Computed values

Ca2BeO3 (Cmcm); r2SCAN meta-GGA; net magnetization: 0.00 μB/atom
In2NbO5 (Cm); r2SCAN meta-GGA; net magnetization: 0.00 μB/atom